Simulation summary

formula, space group, case, theory, remark, result
cassiterite (stannic oxide), -, "Ca substituting for Sn (CaSn), Q = +1, S = 3/2, point group ~Cs", r2SCAN on HSE06 geometries, the ground state is unsure, net spin on all the Ca atoms -0.01 electrons; net spin on all the O atoms 3.08 electrons; net spin on all the Sn atoms -0.06 electrons
wurtzite GaN, P63mc, "Ca on Ga's site next to In on Ga's site, charge +1, spin 1, about Cs symmetry", r2SCAN on HSE06 geometries, -, net spin on all the Ca atoms 0.07 electrons; net spin on all the Ga atoms -0.06 electrons; net spin on all the In atoms 0.00 electrons; net spin on all the N atoms 1.99 electrons
monoclinic hafnium dioxide, "P21/c, #14", "Ca–W complex (CaHf–WHf), q = -1, S = 1/2, approximately C1 symmetry", DD-PBE0 on HSE06 geometries, -, net spin on all the Ca atoms 0.00 electrons; net spin on all the Hf atoms 0.04 electrons; net spin on all the O atoms 0.22 electrons; net spin on all the W atoms 0.74 electrons